Computed values

At the CCSD(T)//ωB97X-D3(BJ) level, dissociative electron capture by gaseous GaF₂I to give GaFI + F⁻ (remark: not checked against measurements) shows a thermochemical threshold energy at 0 K of 1.85 eV.
According to r²SCAN+rVV10, a free-standing (011) film of 8 cation layers cut from monoclinic (P21/c) Hf0.5Zr0.5O2 (Hf and Zr in alternate planes, at -1.5% biaxial strain, bare) (remark: not checked against measurements) has a surface energy (mean of both faces, relative to the equally strained crystal) of 1.92 J/m², an energy relative to the bulk monoclinic (P21/c) phase without strain of 561.1 meV per cation, an energy of the equally strained crystal that it was cut from relative to the bulk monoclinic (P21/c) phase without strain of 16.0 meV per cation and a magnitude of the difference between its faces' vacuum levels of 0.13 eV.
According to r²SCAN on r²SCAN+rVV10 geometries, a polar o-phase (Pca21) HfO₂ (001) film with 6 layers of metal ions and vacuum on both sides (polar axis c, with 2 × (OH⁻ added on the positive face and H⁺ added on the negative face) per 26 Å² cell, faces named by its polarization as cut) (remark: not checked against measurements) has an energy of the crystal that it was cut from relative to the bulk monoclinic (P21/c) phase of 61.7 meV per cation.
According to a mean-field microkinetic model on rev-vdW-DF2 (worse than guessing on published processes), thermal ALD of CoAl on Al/Co-terminated CoAl(110) from CoCl2, then AlH3(N(CH3)3) (doses: 10 Pa for 2 s then 100 Pa for 10 s, with 5 s purges) (remark: this model missed its lab check; growth from the precursor alone may be false; unlimited, CVD-like growth from an endless supply of gas, off the film's composition, with solid C favoured; the amount may depend on the film's assumed reach; the co-reactant alone keeps depositing its own metal) has a net Al growth per cycle (300 °C) of 1.8e+06 atoms/nm², a net Co growth per cycle (300 °C) of 52 atoms/nm², a net Al growth per cycle (400 °C) of 1.1e+07 atoms/nm² and a net Co growth per cycle (400 °C) of 53 atoms/nm².
At the transition-state theory on r²SCAN+rVV10 level, MoO2Cl2 adsorbed on a full inhibitor layer of methoxytrimethylsilane (bound by SiMe3(OMe) → SiC4H11O* + ½ H2; 2.6 per nm²) on pristine Mo(110) (1.54 nm² supercell) (remark: not checked against measurements; with estimated vibrations) shows a Arrhenius activation energy of molecular desorption (400 °C) of 4.49 eV, a log10 of the prefactor of molecular desorption in s⁻¹ (400 °C) of 18.2, a log10 of the rate constant of molecular desorption in s⁻¹ (250 °C) of -25.1, a log10 of the rate constant of molecular desorption in s⁻¹ (400 °C) of -15.4 and a log10 of the rate constant of molecular desorption in s⁻¹ (550 °C) of -9.3.
According to optB88-vdW//r²SCAN+rVV10, an inhibitor layer of 2,2,6,6-tetramethyl-3,5-heptanedione (enol) (bound by Hthd + OH* → C11H19O2* + H2O) on a-SiO₂ with an OH site density of 4.1 sites/nm² (1.45 nm² supercell) (remark: r2SCAN+rVV10 missed its lab check on layers' densities and losses; one patch of a glass that a learned potential made; the full layer is unfavourable at 200 °C and 100 Pa; the slab has a lower form) has a reaction energy per added molecule (from 0.7 to 1.4 per nm²) of -0.15 eV and a reaction energy per added molecule (from 1.4 to 2.1 per nm²) of 1.10 eV.
At the r²SCAN+rVV10 level, perovskite SrTiO3 with 1 La for Sr and 1 Al for Ti in 4 formula units (lowest arrangement found, (001) film clamped to the lattice of LaNiO3, space group P2) (remark: not checked against measurements; for one orientation of the dopants) shows an effective coordination number of La of 10.8, a largest displacement of La from its ideal site of 0.09 Å, a mean bond length of Ti of 1.941 Å, a shortest bond of Ti of 1.923 Å, an effective coordination number of Ti of 6 and a largest displacement of Ti from its ideal site of 0.03 Å.
According to DFT-PBEsol, a single Cu adatom on 1 ML pseudomorphic Cu/W(110) (remark: not checked against measurements; the added element's arrangement is assumed) has a hopping diffusion barrier in the easiest direction of 0.285 eV and a barrier for exchange with a surface atom of 0.009 eV.
According to PBE0-D3(BJ)//ωB97X-D3(BJ), gaseous Mo(iPrCp)2H⁺ (singlet, rearranged, cation of: hydridobis(isopropylcyclopentadienyl)molybdenum) (remark: a ground state's spin is unsure) has an electronic energy of the triplet relative to the singlet of -0.01 eV.
According to CCSD(T)//ωB97X-D3(BJ), the gas-phase dissociation TiH2Cl2 → TiHCl2 + H (remark: not checked against measurements; some of this molecule's thresholds have a large triples correction) has a bond dissociation energy at 0 K of 2.33 eV.
At the r²SCAN+rVV10 level, the reaction PH3(g) + H* → PH2* + H2(g) (exchange with a surface group; the two bonds swap partners) at a surface Si atom at a step's edge on Si(001)-(2×1):H with non-rebonded SB steps (4.73 nm² surface cell) shows a zero-point correction to the activation barrier (from the adsorbed state) of -0.06 eV, a zero-point correction to the transition-state energy (relative to the separated reactants) of -0.03 eV, a zero-point correction to the adsorption energy before reaction of 0.03 eV and a zero-point correction to the reaction energy (from the separated reactants to the separated products) of -0.09 eV.
According to optB88-vdW//r²SCAN+rVV10, the reaction Hf(MeCp)2Me(OMe) → C14H19HfO* + H* (by C-H scission; Hf(MeCp)2Me(OMe) = methoxo(methyl)bis(methylcyclopentadienyl)hafnium) at a full inhibitor layer of acetic acid (bound by AcOH → C2H3O2* + ½ H2; 7.6 per nm²), less one molecule per cell, on pristine Ru(0001) (1.57 nm² supercell) (remark: not checked against measurements) has a transition-state energy (relative to the separated reactants) of 1.26 eV, an activation barrier (from the adsorbed state) of 2.08 eV and a shift of the transition-state energy by the inhibitor (inhibited less uninhibited surface, each at its best site) of 2.84 eV.
According to PBEsol on HSE06 geometries, the vacancy–fluorine complex (V_Zn–F_O) in wurtzite ZnO (charge +1, spin 1, about Cs symmetry, nucleus: Zn with 4 O at 1.94 to 2.01 Å, 2.01 Å from the atom with the most spin, mean of 2 alike, the lower in isotropic coupling's size of 2 such) (remark: the isotropic part lacks core polarization) has an isotropic ⁶⁷Zn hyperfine coupling a of -7.27 MHz and an axial ⁶⁷Zn hyperfine coupling b (A∥ = a + 2b) of 1.07 MHz.
At the PBEsol on HSE06 geometries level, an oxygen divacancy (V_O–V_O) in rock-salt MgO (charge +1, spin 1/2, about D2h symmetry, nucleus: O with 6 Mg at 2.05 to 2.12 Å, 2.09 Å from the atom with the most spin, mean of 4 alike) shows an isotropic ¹⁷O hyperfine coupling a of -5.36 MHz, an axial ¹⁷O hyperfine coupling b (A∥ = a + 2b) of -1.63 MHz, a quadrupole coupling eQVzz/h of ¹⁷O of -0.38 MHz and a net spin on the atom (in its Voronoi cell) of 0.011 electrons.
At the ωB97M-V//ωB97X-D3(BJ) level, the gas-phase dissociation ZrCl4(py)⁺ → ZrCl4⁺ + pyridine (py: pyridine) (remark: not checked against measurements) shows a dissociation energy at 0 K of 2.75 eV.
According to LAK + Boltzmann transport with a constant mean free path, D023 Al3Zr (space group I4/mmm) (r2SCAN structure) (remark: not checked against measurements) has a transverse orbital magnetoresistance Δρ/ρ (averaged over three axes, with field times mean free path at 100 T nm) of 1.1 %, a transverse orbital magnetoresistance Δρ/ρ (averaged over three axes, with field times mean free path at 1000 T nm) of 41 %, a longitudinal orbital magnetoresistance Δρ/ρ (averaged over three axes, with field times mean free path at 100 T nm) of 0.54 % and a longitudinal orbital magnetoresistance Δρ/ρ (averaged over three axes, with field times mean free path at 1000 T nm) of 19 %.
At the DFT-r2SCAN level, an O atom (bonded to 1 In, 1 Ga and 1 Zn; 3.09 Å from the defect) at an O vacancy holding one H (charge -1; as H on metal; the missing O was bonded to 1 Ga and 3 Zn; nearest metals Zn at 2.0 Å, Ga at 2.2 Å, Zn at 2.5 Å, Zn at 2.5 Å and Zn at 2.7 Å) in a-InGaZnO₄ at a low density of 5.53 g/cm³ (remark: not checked against measurements; a learned potential made the glass; it may ionize in a larger cell; metals trap two of the electrons, and in HSE06 such forms are almost never as stable as charge +1; without the cell's charged background, about 0.2 eV higher per unit of positive charge; with the core hole its sign may differ) shows an initial-state O 1s binding-energy shift (relative to its element's mean in the defect-free film) of 0.36 eV and an initial-state O 1s binding-energy shift (relative to the same atom without the defect) of 0.20 eV.
According to PBE0-D3(BJ)//ωB97X-D3(BJ), the gas-phase electron–NiCl₂(NH₃) collision process yielding the NiCl(NH₃)⁺ fragment ion, a neutral Cl atom and 2 free electrons (remark: not checked against measurements) has a thermochemical threshold energy at 0 K of 11.08 eV.
According to r²SCAN+rVV10, the reaction Mo(C6H6)2 → Mo(C6H6)* + C6H6 on hydroxylated m-ZrO₂(-111) with 4.5 bridging OH/nm² (1.33 nm² supercell) (remark: this method missed its lab check on barriers; a lower path may exist; from a constrained structure, not a true saddle) has an activation barrier (from the adsorbed state) of 2.28 eV.
According to DFT-r2SCAN, the hydrogen–lithium complex (Hᵢ–Li_Ga) in wurtzite GaN (space group #186) (N↑ − N↓ equivalent to 1 μB at q = 0 and 0 μB at q = -1) (remark: such energies were too low in their lab check) has a vertical emission energy if radiative (electron capture at charge 0) of 1.93 eV and a vertical photoionization energy (hole release from charge 0) of 0.44 eV.
At the ωB97M-V//ωB97X-D3(BJ) level, gaseous RhH⁻ (doublet, anion of: rhodium monohydride) shows an electronic energy of the quartet relative to the doublet of 0.65 eV.
According to rev-vdW-DF2//r²SCAN+rVV10, Mo(CO)6 adsorbed on a full inhibitor layer of butylphosphonic acid (bound by BuPO3H2 + OH* → PC4H10O3* + H2O; 5.4 per nm²) on amorphous Al2O3 with 7.2 OH per nm² (1.11 nm² cell) (remark: not checked against measurements; one patch of a glass that a learned potential made; the reference layer relaxed to a lower form; the slab has a lower form) has a molecular adsorption energy (negative if bound) of -0.40 eV.
At the DFT-r2SCAN level, an O atom (bonded to 3 In and 1 Zn; 2.71 Å from the defect) at interstitial H (charge -1; as H on metal; nearest metals Zn at 1.6 Å, Zn at 1.7 Å, In at 2.7 Å, Zn at 2.7 Å and In at 2.8 Å) in indium zinc oxide (amorphous, 1 In per 3 Zn) (remark: such values missed their lab check; a learned potential made the glass; usually not the lowest form at this charge) shows a quadrupole coupling C_Q of ¹⁷O of 2.90 MHz and a field-gradient asymmetry η of 0.14.
At the DFT-r2SCAN level, CoSi₂ (space group #225) (fluorite-type structure, in uniaxial strain normal to (100), lateral lattice held) (remark: run without spin, though a magnetic state lies lower at the highest stress; past the first instability in r2SCAN) shows a volume change (at 27% tensile strain) of 27.0 %, a volume change (at 30% tensile strain) of 30.0 %, a volume change (at 33% tensile strain) of 33.0 %, a volume change (at 36% tensile strain) of 36.0 %, a volume change (at 39% tensile strain) of 39.0 % and a volume change (at 42% tensile strain) of 42.0 %.